DFT results

1. cubic AlRu [Pm3̄m], boron trapped by the ruthenium vacancy: r2SCAN+rVV10 on rescaled r2SCAN geometries (remark: not checked against measurements) log10 of the vacancy-to-host-atom ratio at which half of the boron is trapped at 100 °C -15.4, log10 of the vacancy-to-host-atom ratio at which half of the boron is trapped at 400 °C -9.4, log10 of the vacancy-to-host-atom ratio at which half of the boron is trapped at 800 °C -6.6